DFT results

Crystal & Case & Functional & Remark & Thermodynamically stable charge state at EF = E_VBM of monoclinic HfO₂ [e] & Defect charge state favoured when the Fermi level sits at the conduction-band minimum of m-HfO₂ [e] \\
\hline
O interstitial (O_i) near the interface, m-HfO₂(001) on a-SiO₂ & 5.1 Å into the monoclinic HfO2 from interface 2, bonded to 3 Hf + 1 O at charge +2, bonded to 3 Hf at charge -2 & HISS & one site in one model; shallow levels aren't counted; the defect moves or rebonds away from this site & 2 & -2 \\